Formula, Space group, Case, Theory, Remark, Result
wurtzite AlN, "P6_3mc, hexagonal", "aluminum-site yttrium (Y(Al)), spin-polarized, total moment 1 μB at charge state +1 and 0 μB at charge state 0", HSE06, -, mass-weighted structural difference ΔQ = (Σ mi ΔR_i²)^½ between charge states +1 and 0 1.77 amu^½ Å; largest shift in atomic position between the relaxed +1 and 0 charge states 0.17 Å
diamond cubic Si, "Fd-3m, cubic", "defect pair of an indium substitutional and the nickel interstitial (In(Si)–Ni(i)), total magnetic moment 1 μB for q = 0 and 0 μB for q = -1, metastable configuration at q = 0", HSE06, -, mass-weighted structural difference ΔQ = (Σ mi ΔR_i²)^½ between charge states 0 and -1 0.99 amu^½ Å; largest shift in atomic position between the relaxed 0 and -1 charge states 0.07 Å
4H-SiC, "P6_3mc, hexagonal", "ruthenium interstitial (Ru(i)), spin-polarized, total moment 0 μB at charge state 0 and 1 μB at charge state -1", r2SCAN, one charge is never the lowest (negative U), mass-weighted structural difference ΔQ = (Σ mi ΔR_i²)^½ between charge states 0 and -1 3.44 amu^½ Å; largest shift in atomic position between the relaxed 0 and -1 charge states 0.40 Å
monoclinic Ga2O3, -, "gallium-site rhenium (Re(Ga)), Ga site surrounded by 6 O atoms averaging 2.00 Å away, m_tot(q = +3) = 1 μB, m_tot(q = +2) = 2 μB", HSE06, -, mass-weighted structural difference ΔQ = (Σ mi ΔR_i²)^½ between charge states +3 and +2 2.17 amu^½ Å; largest shift in atomic position between the relaxed +3 and +2 charge states 0.14 Å
rutile TiO2, -, "titanium-site gold (Au(Ti)), total magnetic moment 1 μB for q = -2 and 0 μB for q = -3, metastable configuration at q = -2", DD-r2SCAN, depends on the cell's size; a lower state was found, mass-weighted structural difference ΔQ = (Σ mi ΔR_i²)^½ between charge states -2 and -3 1.92 amu^½ Å; largest shift in atomic position between the relaxed -2 and -3 charge states 0.19 Å
InGaZnO4, "P2/m, monoclinic", "defect pair of gallium on the zinc site and indium-site tungsten (Ga(Zn)–W(In)), cation-ordered structure, In site coordinated by 6 O, average distance 2.19 Å, total magnetic moment 1 μB for q = +3 and 2 μB for q = +2", HISS, the pair isn't bound at some charges, mass-weighted structural difference ΔQ = (Σ mi ΔR_i²)^½ between charge states +3 and +2 2.05 amu^½ Å; largest shift in atomic position between the relaxed +3 and +2 charge states 0.16 Å
MgO, Fm-3m, "Hg on Mg's site, net spin 1 μB at charge +1 and 0 μB at charge 0", r2SCAN, -, mass-weighted structural difference ΔQ = (Σ mi ΔR_i²)^½ between charge states +1 and 0 1.08 amu^½ Å; largest shift in atomic position between the relaxed +1 and 0 charge states 0.10 Å
monoclinic HfO2, "P2_1/c, monoclinic", "defect pair of the hydrogen interstitial and interstitial oxygen (H(i)–O(i)), total magnetic moment 0 μB for q = +1 and 1 μB for q = 0, metastable configuration at q = 0", HISS, one charge is never the lowest (negative U), mass-weighted structural difference ΔQ = (Σ mi ΔR_i²)^½ between charge states +1 and 0 4.51 amu^½ Å; largest shift in atomic position between the relaxed +1 and 0 charge states 0.46 Å
α-quartz SiO2, "P3_221, trigonal", "defect pair of silicon-site zirconium and silicon-site zirconium (Zr(Si)–Zr(Si)), spin-polarized, total moment 1 μB at charge state +1 and 0 μB at charge state 0", DD-r2SCAN, it has rearranged away from the named sites; the pair isn't bound at some charges, mass-weighted structural difference ΔQ = (Σ mi ΔR_i²)^½ between charge states +1 and 0 8.77 amu^½ Å; largest shift in atomic position between the relaxed +1 and 0 charge states 0.65 Å
alpha-Al2O3, "R-3c, rhombohedral", "defect pair of aluminum-site germanium and a missing oxygen atom (Ge(Al)–V(O)), spin-polarized, total moment 0 μB at charge state +1 and 1 μB at charge state 0", HISS, -, mass-weighted structural difference ΔQ = (Σ mi ΔR_i²)^½ between charge states +1 and 0 1.61 amu^½ Å; largest shift in atomic position between the relaxed +1 and 0 charge states 0.16 Å